Calculated properties

MVS predicts that a (110) slab of K<sub>2</sub>NaIrH<sub>6</sub> (Fm-3m) (11.3 Å thick film) has a computed band gap of 3.15 eV.